Calculated properties

Calculations on LiCoAs [P4/nmm] with r²SCAN yield a wavelength (dip in reflectance) of 470 nm and a reflectance (dip in reflectance) of 38 %.
With r²SCAN, we obtain for PdMgCe [P$\bar{6}$2m] a wavelength (dip in reflectance) of 400 nm and a reflectance (dip in reflectance) of 41 %.